Computed values

the Boltzmann equation for a metal (r²SCAN, scaled by Ziman's formula, with PBEsol's spin-orbit correction) predicts that Th5AsS4 in Immm has a r2SCAN Ziman electron-phonon resistivity at 77 K, SOC-corrected where applicable of 3.65 uOhm cm.
the Boltzmann equation for a metal (r²SCAN, scaled by Ziman's formula, with PBEsol's spin-orbit correction) gives TaNbSe in P4/nmm a r2SCAN Ziman electron-phonon resistivity at 77 K, SOC-corrected where applicable of 17.39 uOhm cm.
the Boltzmann equation for a metal (r²SCAN, scaled by Ziman's formula, with PBEsol's spin-orbit correction) gives Ir3Zn in Imm2 a r2SCAN Ziman electron-phonon resistivity at 77 K, SOC-corrected where applicable of 2.42 uOhm cm.
the Boltzmann equation for a metal (r²SCAN, scaled by Ziman's formula, with PBEsol's spin-orbit correction) gives Zr₂PbO₂ in No. 139 a r2SCAN Ziman electron-phonon resistivity at 77 K, SOC-corrected where applicable of 11.17 uOhm cm.
the Boltzmann equation for a metal (r²SCAN, scaled by Ziman's formula, with PBEsol's spin-orbit correction) predicts that PtY₂ in No. 62 has a r2SCAN Ziman electron-phonon resistivity at 77 K, SOC-corrected where applicable of 24.34 uOhm cm.
the Boltzmann equation for a metal (r²SCAN, scaled by Ziman's formula, with PBEsol's spin-orbit correction) predicts that body-centered cubic W has a r2SCAN Ziman electron-phonon resistivity at 77 K, SOC-corrected where applicable of 0.68 uOhm cm.
the Boltzmann equation for a metal (r²SCAN, scaled by Ziman's formula, with PBEsol's spin-orbit correction) predicts that PdGeTe₄ in No. 10 has a r2SCAN Ziman electron-phonon resistivity at 77 K, SOC-corrected where applicable of 6.68 uOhm cm.
the Boltzmann equation for a metal (r²SCAN, scaled by Ziman's formula, with PBEsol's spin-orbit correction) gives Au₃Pd₂Y₃ in No. 189 a r2SCAN Ziman electron-phonon resistivity at 77 K, SOC-corrected where applicable of 8.80 uOhm cm.
the Boltzmann equation for a metal (r²SCAN, scaled by Ziman's formula, with PBEsol's spin-orbit correction) gives SnZn₃Rh₄ in No. 123 a r2SCAN Ziman electron-phonon resistivity at 77 K, SOC-corrected where applicable of 0.67 uOhm cm.
the Boltzmann equation for a metal (r²SCAN, scaled by Ziman's formula, with PBEsol's spin-orbit correction) predicts that ZrHf₂Sb in No. 131 (spin-orbit: if heavy) has a r2SCAN Ziman electron-phonon resistivity at 77 K, SOC-corrected where applicable of 18.62 uOhm cm.
the Boltzmann equation for a metal (r²SCAN, scaled by Ziman's formula, with PBEsol's spin-orbit correction) gives Nb₂Ta₆Ti in No. 164 a r2SCAN Ziman electron-phonon resistivity at 77 K, SOC-corrected where applicable of 11.59 uOhm cm.
the Boltzmann equation for a metal (r²SCAN, scaled by Ziman's formula, with PBEsol's spin-orbit correction) gives Ti₃PbN₂ in No. 194 a r2SCAN Ziman electron-phonon resistivity at 77 K, SOC-corrected where applicable of 4.78 uOhm cm.
the Boltzmann equation for a metal (r²SCAN, scaled by Ziman's formula, with PBEsol's spin-orbit correction) predicts that CaPtGe in Pnma has a r2SCAN Ziman electron-phonon resistivity at 77 K, SOC-corrected where applicable of 6.46 uOhm cm.
the Boltzmann equation for a metal (r²SCAN, scaled by Ziman's formula, with PBEsol's spin-orbit correction) gives MoTa₂ in No. 129 a r2SCAN Ziman electron-phonon resistivity at 77 K, SOC-corrected where applicable of 1.89 uOhm cm.
the Boltzmann equation for a metal (r²SCAN, scaled by Ziman's formula, with PBEsol's spin-orbit correction) gives hP12-WB₂ in No. 194 a r2SCAN Ziman electron-phonon resistivity at 77 K, SOC-corrected where applicable of 1.41 uOhm cm.
the Boltzmann equation for a metal (r²SCAN, scaled by Ziman's formula, with PBEsol's spin-orbit correction) gives Nb₅Sb₄ in No. 87 a r2SCAN Ziman electron-phonon resistivity at 77 K, SOC-corrected where applicable of 9.10 uOhm cm.